| formula | system | method | remark | result |
|---|---|---|---|---|
| TiSi2 (Strukturbericht C54), (101) twin boundary, Sb on Si site | one solute per 0.80 nm² of boundary, lattice parameters ordered a < b < c | PBEsol | not checked against measurements | segregation energy from a substitutional site in bulk TiSi2 (negative if bound) (most stable site) 0.28 eV |
| a-SiO2 surface at a coverage of 4.1 OH/nm² | band of the O-H stretch of OH bonded to Si (one mode per cell) at the reacting site after the step O-H* + O-Hf(NEtMe)3* → (O)2Hf(NEtMe)2* + HNEtMe (earlier: Hf(NEtMe)4 binds at O-H and loses NEtMe as HNEtMe), slab model with a cell area of 1.5 nm² | PBEsol | one small patch, and a learned potential made the glass; the product may have lower forms | mean length of the stretching bonds 0.977 Å |
| reaction Ni(CH2CHCH2)Cp(g) + 2 SiH3N(CH3)2(g) → NiSi2(s) + 2 CH3NCH2(g) + 4 C2H2(g) + 5 H2(g) | - | RPBE//rev-vdW-DF2 | this method missed its lab check, putting depositions too far uphill | electronic reaction energy 8.93 eV; reaction free energy with each gas at 1 bar (200 °C) 2.70 eV; reaction free energy with each gas at 1 bar (300 °C) 1.61 eV; reaction free energy with each gas at 1 bar (400 °C) 0.50 eV |
| elementary step *Zn(C2H5)2Cl + *RuCl3 → *Ru(C2H5)Cl3 + *Zn(C2H5)Cl on the Ru(0001) surface | - | harmonic transition-state theory on RPBE//rev-vdW-DF2 | only an estimate, as no saddle converged; a reactant or product has no intact minimum | log10 of the forward rate constant in s⁻¹ (200 °C, per site at unit coverages) 11.5; log10 of the forward rate constant in s⁻¹ (300 °C, per site at unit coverages) 11.7; log10 of the forward rate constant in s⁻¹ (400 °C, per site at unit coverages) 11.8 |